[optB88-vdW] LaFe2Ge2(100) (I4/mmm), t_film = 10.2 Å (remark: doubtful: it includes the strain energy of another functional's geometry): surface energy per unit area = 1.96 J/m^2
[PBE+D3(BJ)] marcasite-type copper diselenide(100), t_film = 7.5 Å (remark: doubtful: it includes the strain energy of another functional's geometry): surface energy per unit area = 0.77 J/m^2
[WC] AgAl(001) (I4_1/amd), t_film = 12.5 Å (remark: doubtful: it includes the strain energy of another functional's geometry): surface energy per unit area = 1.18 J/m^2
[PBEsol] AuAlAsBr(010) (Cc), t_film = 13.7 Å: surface energy per unit area = 0.31 J/m^2
[MEAM (force field)] Mo (molybdenum) (Im-3m), (110)-oriented surface, t_film = 8.9 Å: surface energy per unit area = 2.84 J/m^2; vs experiment: Mo (Im-3m): mean surface energy = 1.96 J/m² (at melting point)
[vdW-DF-cx] CsRbClI(11-20) (R3m), t_film = 7.7 Å (remark: doubtful: it includes the strain energy of another functional's geometry): surface energy per unit area = 0.27 J/m^2
[PBE] Ni2B (dinickel boride) (I4/mcm), (101)-oriented surface, t_film = 4.8 Å (remark: doubtful: it includes the strain energy of another functional's geometry): surface energy per unit area = 2.16 J/m^2
[PET-OMat-S (machine-learned potential)] Ni2GeSi(001) (P2_1), t_film = 13.8 Å: surface energy per unit area = 0.68 J/m^2
[PET-OMat-S (machine-learned potential)] CoMn(10-10) (R-3m), t_film = 4.9 Å: surface energy per unit area = 2.69 J/m^2
[PET-OMat-S (machine-learned potential)] HfVN2(001) (Pmmn), t_film = 5.1 Å: surface energy per unit area = 1.67 J/m^2
[PBE] bismuth-I(11-20), t_film = 11.5 Å: surface energy per unit area = 0.35 J/m^2; vs experiment: Bi (phase not stated): mean surface energy = 0.501 J/m² (509 to 518 K)
[PBEsol] CaBi2(001) (Cmcm), t_film = 11.3 Å: surface energy per unit area = 0.64 J/m^2